{"compound": "tetragonal Ba2YCu3O6", "system": "carriers: holes", "method": "HSE06", "remark": "without spin-orbit coupling", "hole mass in HSE06, in the lightest direction [mₑ]": 1.61, "hole mass in HSE06, in the heaviest direction [mₑ]": 39.97, "density-of-states mass of the holes in HSE06 [mₑ]": 7.80, "assured density-of-states mass of the holes in HSE06 [mₑ]": 7.80, "complexity factor of the holes in HSE06": 6.0, "assured complexity factor of the holes in HSE06": 6.0}
{"compound": "andalusite (Al2SiO5)", "system": "temperature: 300, grain: 20, mass of: Al, mass: 9.0", "method": "Boltzmann equation in r2SCAN, with Al's mass set to 9", "share of the lattice thermal conductivity that is tunnelling between modes at 300 K by the Boltzmann equation in r2SCAN, with one element's mass changed [%]": 5.68, "share of the heat-carrying phonons' scattering that is by four-phonon collisions at 300 K by the Boltzmann equation in r2SCAN, with one element's mass changed [%]": 5.7, "free path beyond which half of the heat is carried at 300 K by the Boltzmann equation in r2SCAN, with one element's mass changed [nm]": 42.1, "lattice thermal conductivity along a at 300 K by the Boltzmann equation in r2SCAN, with one element's mass changed [W/(m K)]": 8.42, "lattice thermal conductivity along b at 300 K by the Boltzmann equation in r2SCAN, with one element's mass changed [W/(m K)]": 15.55, "lattice thermal conductivity along c at 300 K by the Boltzmann equation in r2SCAN, with one element's mass changed [W/(m K)]": 16.31}
{"compound": "stannite-type CuZn2GaSe4", "method": "Boltzmann equation in r2SCAN", "share of the lattice thermal conductivity that is tunnelling between modes at 300 K by the Boltzmann equation in r2SCAN [%]": 1.84, "ratio of the best direction's lattice thermal conductivity to the worst's at 300 K by the Boltzmann equation in r2SCAN": 1.09, "lattice thermal conductivity in its worst direction at 300 K by the Boltzmann equation in r2SCAN [W/(m K)]": 9.21, "mean width of the phonons, as a share of their frequency, at 300 K by the Boltzmann equation in r2SCAN [%]": 1.37, "mean lattice thermal conductivity at 300 K by the Boltzmann equation in r2SCAN [W/(m K)]": 9.47}
{"compound": "cubic trifluorosulfonium tetrafluoroborate", "space_group": "P2_13", "system": "element: S", "method": "the Bethe-Salpeter equation for an X-ray absorption spectrum (on r2SCAN's bands)", "cross-section at the first peak of the S K edge by the Bethe-Salpeter equation [Mb]": 1.47}
{"compound": "tetragonal TlInAl2As4", "space_group": "I-4", "method": "r2SCAN+rVV10", "bulk modulus [GPa]": 66}
{"compound": "tetragonal beryllium tungstate", "space_group": "I4_1/amd", "system": "temperature: 300, grain: 20", "method": "r2SCAN", "lattice thermal conductivity in its best direction at 300 K by the Boltzmann equation in r2SCAN [W/(m K)]": 23.97, "mean lattice thermal conductivity with one isotope of each element at 300 K by the Boltzmann equation in r2SCAN [W/(m K)]": 22.83, "share of the heat-carrying phonons' scattering that is by four-phonon collisions at 300 K by the Boltzmann equation in r2SCAN [%]": 2.5, "free path beyond which half of the heat is carried at 300 K by the Boltzmann equation in r2SCAN [nm]": 87.5, "lattice thermal conductivity along a at 300 K by the Boltzmann equation in r2SCAN [W/(m K)]": 23.97, "lattice thermal conductivity along b at 300 K by the Boltzmann equation in r2SCAN [W/(m K)]": 23.97}
{"compound": "tetragonal HfZrRuTe", "space_group": "P4/nmm", "method": "r2SCAN", "net moment [μB/atom]": 0.2}
{"compound": "Sr2SiB2O7", "space_group": "P21", "system": "no spin", "method": "r2SCAN", "density [g/cm³]": 4.20, "cohesive energy [eV/atom]": 6.35}
{"compound": "tetragonal Ru2TiSb", "space_group": "I4/mmm", "method": "r2SCAN+rVV10", "energy of formation [eV/atom]": -0.5}
{"compound": "monoclinic Mn5Fe3Si16", "space_group": "Cm", "method": "r2SCAN+DMFT at 600 K with a fixed double counting", "weight of the conductivity under 0.5 eV by DMFT, as a share of the bands' [%]": 63, "absorption coefficient at 5000 nm by DMFT [per μm]": 12.9, "reflectance at 5000 nm by DMFT [%]": 68}
{"compound": "hexagonal W5PtC4", "space_group": "P-6m2", "method": "r2SCAN", "energy of formation [eV/atom]": -0.2}
{"compound": "orthorhombic HgCdAsBr", "space_group": "Pmma", "method": "r2SCAN+rVV10", "volume [Å³/atom]": 30}
{"compound": "rhombohedral Bi3Po2Te2", "space_group": "R-3m", "method": "r2SCAN+D4", "energy of formation [eV/atom]": -0.2}
{"compound": "orthorhombic Tl2HgS2", "space_group": "Pnnm", "method": "HSE06", "calculated band gap [eV]": 1.6}
{"compound": "hexagonal Zr3AlC3", "space_group": "P6_3/mmc", "method": "r2SCAN", "energy of formation [eV/atom]": -0.8}
{"compound": "cubic HfFe", "space_group": "Pm-3m", "method": "r2SCAN", "density [g/cm³]": 12.73, "energy above competing phases [meV/atom]": 56, "cohesive energy [eV/atom]": 5.69, "states at Fermi level [per eV per atom]": 0.35}